r²SCAN+rVV10 predicts that a Cl atom (bonded to B) of intact adsorbed BCl3 on bare amorphous Al2O3 (coverage 0.90 per nm²) (remark: one small patch, and a learned potential made the glass; at best metastable, as a reacted form is lower; a bond of the surface opens) has a d_Cl-B of 1.79 Å and a vertical offset Δz from the highest non-H atom of the pre-adsorption surface of 2.2 Å.